Computed values

formula; space group; theory; result
AcFeO3; Pnma; PBE+U; density 8.44 g/cm³
Hg2S; Pnma; r²SCAN+rVV10; "density 9.54 g/cm³; energy above competing phases 63 meV/atom; cohesive energy 1.62 eV/atom"